Calculated properties

formula & space group & case & functional & remark & result & observed \\
\hline
zinc blende aluminum arsenide(110) slab & - & d$_{slab}$ = 18.2 Å & DFT-PBEsol & - & surface energy 0.8 J/m2 & - \\
Cd$_2$PI & No. 156 & V$_{Cd}^{0}$ (4-fold site), 36-atom supercell & DFT-PBE & - & largest shift of a host atom 0.421 Å & - \\
ordered Ga$_{0.4}$Al$_{0.6}$Sb & No. 8 & Sn$_{Sb}$ (site 1 of 5), substitution level 1/15 & DFT (r2SCAN) & - & lattice constant a 7.559 Å; lattice constant b 4.368 Å; lattice constant c 17.92 Å; mean distance from the doped site to its 4 nearest neighbours 2.635 Å; change in volume per atom 0.002 % & - \\
MnCoSi(100) slab & No. 62 & d$_{slab}$ = 11.2 Å & BLYP & - & density of states within about 0.2 eV of the Fermi level 0.693 states/eV per atom; spin polarisation near the Fermi level -15.88 %; largest spin moment on one atom 3.508 μB & - \\
3R graphite (carbon) & - & F$_{C}$, substitution level 1/32 & DFT-PBE & - & net spin moment of the cell 0.977 μB; largest spin moment on one atom 0.072 μB & - \\
WSeS (tungsten sulfoselenide) & No. 164 & V$_{W}^{0}$ (next to 6 S), 36-atom supercell & PBE+D3(BJ) & - & mean outward shift of the defect site's first shell of neighbours 0.017 Å; largest shift of a host atom 0.310 Å & - \\
AgCuAl & No. 44 & - & r2SCAN+D4 & - & density of states within about 0.4 eV of the Fermi level 0.220 states/eV per atom & - \\
ScCu$_2$GaO$_4$ & No. 164 & - & DFT (r2SCAN) & - & lattice constant a 3.092 Å; lattice constant c 11.41 Å & - \\
Ga$_3$P$_2$Sb(11$\bar{2}$0) slab & No. 156 & d$_{slab}$ = 6.0 Å & hybrid DFT (HSE06) & - & electron affinity 4.7 eV & - \\
MgV2O6 & C2/m & - & DFT-PBE & - & formation energy -2.4 eV/atom & formation enthalpy = -2202 kJ/mol, or -2.536 eV/atom (298 K) \\
schafarzikite-type NiSb$_2$O$_4$ & - & Cu$_{i}^{0}$, 28-atom supercell & DFT-PBE & not the ground state; doubtful: the moment doesn't fit the electron count, so bands are partly filled on this k-mesh & net spin moment of the cell 7.667 μB; largest spin moment on one atom 1.542 μB & - \\
RbYS$_2$ & No. 166 & V$_{S}^{0}$, 28-atom cell, μ$_i$ = μ$_i$(pure element) & DFT-PBE & doubtful & formation energy 4.7 eV & - \\
Cl$_{12}$Cs$_3$Pt$_2$Rb & P$\bar{4}$m2 & - & DFT-PBE & - & shear modulus (Hill average) 4.95 GPa; Young's modulus (Hill average) 12.58 GPa; highest zone-centre vibration of the computed cell 317.9 cm⁻¹; energy of mixing from Cs2PtCl6 and Rb2PtCl6 in the Fm-3m structure 1.234 meV/atom; Poisson's ratio (Hill average) 0.271; longitudinal speed of sound in a polycrystal 2.058 km/s & - \\
MoSTe & No. 164 & Te$_{i}^{0}$, 36-atom cell, μ$_i$ = μ$_i$(pure element) & DFT (LDA) & doubtful: it includes the strain energy of another functional's geometry & formation energy 1.4 eV & - \\
calcite-type indium borate & - & Hg$_{B}$, substitution level 1/8 & PW91 & doubtful: it includes the strain energy of another functional's geometry & substitution energy 9.6 eV & - \\
ScInO$_3$(11$\bar{2}$0) slab & No. 161 & d$_{slab}$ = 5.4 Å & DFT (LDA) & - & mean distance to the nearest neighbour 2.025 Å; distance between the film's outermost nuclei 4.518 Å; shortest distance between two atoms 1.977 Å & - \\
La$_3$Y & - & slab model of the (0001) surface, ≈9 Å thick, La → Ca substitution at the outermost La sites & DFT-PBEsol & - & density of states within about 0.2 eV of the Fermi level 1.488 states/eV per atom & - \\
Y$_2$AlSi$_2$(100) slab & No. 71 & d$_{slab}$ = 4.1 Å & DFT-PBE & - & work function 3.6 eV & - \\
TiIrSi$_2$(010) slab & No. 11 & d$_{slab}$ = 6.0 Å & DFT-PBEsol & - & work function 4.7 eV & - \\
W$_2$TiVO$_8$ & No. 71 & Ti$_{W}^{0}$, 36-atom cell, μ$_i$ = μ$_i$(pure element) & DFT-PBE & not the ground state & formation energy -3.0 eV & - \\
ScGaAlInO$_6$ & No. 146 & Zn$_{Al}$, substitution level 1/4 & DFT (LDA) & - & substitution energy 6.2 eV & - \\
NbMoS3Se & P3m1 & P substituting for S (site 1 of 3), 1 in 12 & GFN1-xTB (tight binding) & doubtful: it relaxed to a cell whose proportions differ from the given one's by over 8% & density of states within about 0.4 eV of the Fermi level 0.674 states/eV per atom & - \\
Li$_3$SrGaTe$_4$ & No. 215 & V$_{Te}^{0}$, 36-atom supercell & HSE06+D3(BJ) & doubtful & calculated widest gap near the Fermi level 1.349 eV & - \\
zinc blende indium antimonide(110) slab & No. 216 & d$_{slab}$ = 13.8 Å & hybrid DFT (HSE06) & - & electron affinity 3.8 eV & electron affinity = 4.59 eV (single crystal, (110) face, photoelectric threshold minus gap) \\
CoAuSi2 & Pmc21 & - & PET-OMat-S (machine-learned potential) & - & lowest optical phonon at the zone centre (negative if imaginary) 46.78 cm⁻¹ & - \\
BiSb3SeTe5 & Cm & (010) surface, 8.5 Å film & PET-OMat-S (machine-learned potential) & - & surface energy 0.2 J/m2 & - \\
wurtzite indium phosphide & - & V$_{In}^{0}$, supercell of 36 atoms, under indium-rich conditions & SevenNet-l3i5+D3(BJ) (machine-learned potential) & - & formation energy 3.1 eV & - \\
ordered Sn$_{0.25}$Si$_{0.75}$C(11$\bar{2}$0) slab & No. 156 & d$_{slab}$ = 8.0 Å & DFT-PBEsol & - & ionization potential 5.0 eV & - \\
FeAl (iron monoaluminide) & - & slab model of the (110) surface, ≈8 Å thick, Al → Rh substitution at the outermost Al sites & DFT-PBE & - & work function 4.6 eV & - \\
SrFe$_2$As$_2$ (Sr-122) & No. 139 & (101)-oriented surface, d$_{slab}$ = 11.3 Å & WC & doubtful & calculated band gap 0.0 eV & - \\
ordered W$_{0.5}$Mo$_{0.5}$N(11$\bar{2}$0) slab & No. 156 & d$_{slab}$ = 8.7 Å & DFT (LDA) & - & mean distance to the nearest neighbour 1.964 Å; distance between the film's outermost nuclei 7.531 Å; shortest distance between two atoms 1.906 Å & - \\
Cd2SeTe & P3m1 & (11-20) surface, 6.7 Å film & HSE06@PBE & - & calculated band gap 2.4 eV & - \\